First-principles data

Crystal; Case; Theory; Remark; ¹⁷O QCC (C_Q) [MHz]
a-InGaZnO4 model prepared by cooling at 270 K/ps; "O atom (bonded to 2 In, 1 Ga and 1 Zn; 2.88 Å from the defect) at an O vacancy holding one H (charge -1; as H on metal; the missing O was bonded to 2 In and 2 Zn; nearest metals Zn at 1.8 Å, In at 2.1 Å, Zn at 2.1 Å, In at 2.4 Å and Ga at 3.3 Å)"; LAK on r2SCAN geometries; "such values missed their lab check; a learned potential made the glass; it may ionize in a larger cell; metals trap two of the electrons, and in HSE06 such forms are almost never as stable as charge +1"; -2.39